DFT results

We ran PBEsol on HSE06 geometries on a P-for-Al substitution (P(Al)) in α-Al₂O₃ (#167) (charge -1, spin 1/2, about C3 symmetry, nucleus: Al with 6 O at 1.85 to 1.99 Å, 4.62 Å from the atom with the most spin, mean of 3 alike) (remark: the isotropic part lacks core polarization) and found that its a_iso(²⁷Al) is 3.31 MHz and its ²⁷Al anisotropic hyperfine constant b (A∥ = a + 2b) is 0.39 MHz.

When interstitial C in wurtzite AlN (P63mc) (charge +3, spin 1/2, about C3v symmetry, nucleus: Al with 4 N at 1.87 to 1.92 Å, 3.94 Å from the atom with the most spin, mean of 3 alike) is calculated with HSE (remark: this charge is never the stable one; a lower, rearranged state exists; the isotropic part lacks core polarization), the a_iso(²⁷Al) is 3.52 MHz and the ²⁷Al anisotropic hyperfine constant b (A∥ = a + 2b) is 0.28 MHz.